Calculated properties

Task: estimate the HSE06 result for nitrogen incorporated on the selenium sublattice (NSe) in rhombohedral indium monoselenide (lattice site of multiplicity 3 and Wyckoff letter a, bonded to 3 In, bond lengths averaging 2.65 Å).
Answer: dNN(N–In) at q = 0 2.14 Å, N dopant offset from the lattice site at q = 0 0.64 Å, dNN(N–In) at q = -1 2.12 Å and N dopant offset from the lattice site at q = -1 0.46 Å

Task: estimate the HSE06 on r2SCAN geometries result for a Zn atom (bonded to 4 O at 1.91 to 2.31 Å) in amorphous InGaZnO_x (In/Ga/Zn molar ratio 1/1/2) (undefected host, quenched structure no. 5) (remark: such values missed their lab check; a learned potential made the glass).
Answer: ⁶⁷Zn quadrupolar coupling constant C_Q 36.9 MHz

Task: estimate the LDA result for polar orthorhombic Hf0.5Zr0.5O2 (space group 29) with a cation-site Ge fraction of 6.25% (Hf15Zr15Ge2O64 SQS (one configuration), (001) film strained biaxially by +1%, collective polarization reversal with role reversal of polar and spacer layers) (remark: not checked against measurements).
Answer: ferroelectric switching barrier 18.2 meV per formula unit, energy of the polarization-reversed state with respect to the starting state, for a fixed dopant arrangement -0.2 meV per formula unit and Ps along c (ΔP/2) 45.0 μC cm⁻²

Q: What does LDA give for polar orthorhombic (Pca21) HfO2 with Cd on 6.25% of the cation sites and compensating vacancies on 3.12% of the O sites (stress-free, one quasi-random Hf30Cd2O62 cell, uniform polarization reversal with oxygen crossing the cation planes, through Pbcm) (remark: not checked against measurements)?
A: The ferroelectric switching barrier is 152.4 meV per formula unit, the energy of the polarization-reversed state with respect to the starting state, for a fixed dopant arrangement is 0.2 meV per formula unit and the Ps along c (ΔP/2) is 63.4 μC cm⁻².

Q: What does PBEsol on rescaled r2SCAN geometries (VASP) give for As on Al's site at the intrinsic stacking fault on (111) in AlP in F-43m (charge 0, relative to its site in the bulk) (remark: not checked against measurements)?
A: The site energy at 0.4 Å from the fault center toward the cation face (hexagonal stacking) is -0.147 eV and the E_site (hexagonal stacking, 2.8 Å from the fault midplane toward the anion face) is -0.032 eV.

Q: What does ωB97M(2)//PBE0-D3(BJ) give for the gas-phase reaction Al(CH3CH(CH3)O)(C2H5)2 → AlH(CH3CH(CH3)O)(C2H5) + C2H4 (remark: the same calculation in ωB97M-V missed its lab check on main-group barriers)?
A: The activation enthalpy of an individual reaction step at 298 K is 156.1 kJ/mol.

Q: What does B2GP-PLYP-D3(BJ)//ωB97X-D3(BJ) give for the gas-phase dissociative ionization e⁻ + TaMeCl3 → TaMeCl2⁺ + Cl + 2 e⁻ (remark: not checked against measurements)?
A: The thermochemical threshold Eth(0 K) is 11.75 eV.

Q: What does r2SCAN+rVV10 give for Al0.67Sc0.33N with 8.33% cation-site Ga doping in the layered-hexagonal (h-BN-type) phase, layers held planar (σ = 0, single SQS configuration, Al28Sc16Ga4N48)?
A: The cell length a is 3.432 Å and the c-axis lattice parameter is 4.311 Å.

Task: estimate the r2SCAN+rVV10 result for the reaction Si-O + HF → Si-F + H-O of one molecule with one Si-O bond in a-SiO2 after densification (at one 1.64 Å bond picked for a low product, with the attacked Si bonded to 4 O, and the leaving O to 2 Si at an angle of 123° to the bond, in the product) (remark: the glass is a bond-switching model).
Answer: distance of the departing oxygen atom from the attacked silicon atom 4.13 Å, Si···F separation of the attacked centre and the guest molecule's F 1.59 Å, separation of the migrating hydrogen from the molecule-derived fluorine 2.17 Å and distance between the leaving O and the transferred H 0.97 Å

Q: What does r²SCAN give for the Σ53 (6-41)[11-2] symmetric tilt grain boundary in bcc Ta (remark: not checked against measurements; may depend on the cell's size)?
A: The ideal work of separation is 4.10 J/m².

Task: estimate the rev-vdW-DF2 result for the decomposition of chemisorbed or physisorbed CH3NHCCH2 to surface-bound CH2CNHCH2 and H on Co/Si-terminated CoSi(100) (remark: not checked against measurements).
Answer: reaction energy relative to isolated adsorbed species, without coadsorbate interactions 0.38 eV

Task: estimate the r2SCAN+rVV10 result for the reaction N-[C3H7Cl2Si]* + HfCl4 → N-HfCl3* + [C3H7Cl2Si]Cl at a full inhibitor layer of trichloro(propyl)silane (bound by Si(nPr)Cl3 + H* → SiC3H7Cl2* + HCl; 2.6 per nm²), less one molecule per cell, on a-Si3N4 slab terminated by NH2 (4.3 nm⁻²) and NH (4.3 nm⁻²) (lateral cell area: 1.16 nm²) (remark: not checked against measurements; its edge-sharing tetrahedra may be unusually reactive; one patch of a glass that a learned potential made; the slab has a lower form).
Answer: energy change of reaction from isolated reactants to adsorbed products -0.25 eV and reaction energy between isolated reactants and isolated products 0.44 eV